Computed values

According to r2SCAN, AlGa3S2Se4 (space group P1) has a formation energy of -0.8 eV per atom.
According to r2SCAN, the (100) surface of MnFe2Pt (space group I4/mmm) (7.2 Å film) (remark: not the ground state) has a net magnetic moment of 2.6 μB per atom.
At the HSEsol+SOC level, Sr4Au4BiSb (space group P4/m) shows a calculated band gap of 0.0 eV.
According to r2SCAN, a neutral Zn vacancy in MgCdZnO3 (space group P63mc) (48-atom cell, from the pure elements) has a formation energy of 6.3 eV.
According to PBEsol, a (010) film of Y6N5F (about 10 Å thick ({110} on the underlying cubic axes)) has a density of states within about 0.2 eV of the Fermi level of 0.267 states/eV per atom.
According to WC, the (100) facet of SrPd4In6 (space group I-42m) (10.5 Å film) (remark: doubtful: it includes the strain energy of another functional's geometry) has a surface energy of 1.3 J/m².
At the optPBE-vdW level, the Nb_{Pd} defect in hexagonal PdTe (1 in 16) shows a density of states within about 0.4 eV of the Fermi level of 0.592 states/eV per atom.
At the PBEsol level, the (10-10) surface of TaNiGa (space group P-62m) (16.3 Å film) shows a density of states within about 0.2 eV of the Fermi level of 0.714 states/eV per atom.
At the r2SCAN level, ZnIn8 (space group I4/mmm) (remark: doubtful: it includes the strain energy of another functional's geometry) shows a formation energy of 0.1 eV per atom.
According to r2SCAN, NbMo5 (space group C2/m) has a shortest distance between two atoms of 2.730 Å.
At the MACE-MPA-0 (machine-learned potential) level, a neutral Nb-on-Co antisite in NbCoAl5 (space group P4/mmm) (28-atom cell, from the pure elements) shows a formation energy of 3.2 eV.
At the AM05 level, Ba substituting for Y in YScO3 (space group Imma) (25% Ba) shows a net spin moment of the cell of 0.958 μB and a largest spin moment on one atom of 0.378 μB.
According to SCAN+rVV10, Zr2V3Al (space group R-3m) has a density of states within about 0.4 eV of the Fermi level of 1.466 states/eV per atom.
According to r²SCAN+SOC, the (110) facet of ordered Mg0.8Zn0.2Ag (space group P4/mmm) (4.6 Å film) has a density of states within about 0.2 eV of the Fermi level of 0.470 states/eV per atom.
According to LDA, the (10-10) surface of MgScNi (space group P-62m) (12.1 Å film) (remark: doubtful: it includes the strain energy of another functional's geometry) has a surface energy of 1.3 J/m².
At the HSE06 level, KCuSiC (space group P4mm) shows a volume of 29 Å³ per atom.